DFT results

formula; space group; system; functional; result; measured
monoclinic Ca₂Pd₂Ga; No. 15; (100) surface, 14.3 Å thick; PBEsol; work function 3.21 eV; -
tetragonal CuCoAs; No. 129; bismuth atom occupying an arsenic lattice site, site fraction 1/8; PBEsol+DMFT; "largest lasting moment of a d shell in the paramagnet 0.266 μB; largest instantaneous moment of a d shell 1.412 μB"; -
Ti3Al7; C2/m; (110) surface, 15.0 Å film; PBEsol; surface energy 1.89 J/m2; -
CuAlTe2; I-42d; -; GW (G0W0@r²SCAN); "calculated widest gap near the Fermi level 1.876 eV; calculated gap between filled and empty levels 1.876 eV"; band gap = 2.06 eV (chalcopyrite, 300 K)